When the Be$_{Al}$–Zr$_{Al}$ center in w-AlN (charge +1, spin 1/2, about C1 symmetry, nucleus: N with 3 Al at 1.88 to 1.89 Å, with the most spin) is calculated with r2SCAN on HSE06 geometries (remark: in a test radical the isotropic part was over 25% off the all-electron value), the ¹⁴N isotropic hyperfine coupling constant is 43.3 MHz and the dipolar hyperfine coupling T of ¹⁴N (A∥ = A$_{iso}$ + 2T) is 34.4 MHz.
When a Ga atom (neighbours O at 1.85, 1.89 and 1.98 Å; nearest metal Ga at 3.14 Å; 2.42 Å from the defect) with the most spin in its sphere at an O vacancy with one H 3.4 Å away (charge 0; as H on metal; the missing O was bonded to 3 Ga; the metals nearest to the vacant site are Ga at 2.2 Å, Ga at 2.4 Å, Ga at 2.6 Å, Ga at 3.1 Å and Ga at 3.3 Å) in non-crystalline Ga$_{2}$O$_{3}$ is calculated with LAK on r2SCAN geometries (remark: not checked against measurements; a learned potential made the glass; the isotropic part lacks core polarization; this form is never the stable one in HSE06), the Fermi contact term of the ⁶⁹Ga nucleus is 4605 MHz, the principal hyperfine parameter A$_{ii}$(⁶⁹Ga), smallest by absolute value is 4517 MHz, the principal ⁶⁹Ga HFCC (middle in magnitude) is 4519 MHz and the largest-magnitude principal component of the gallium-69 hyperfine interaction is 4779 MHz.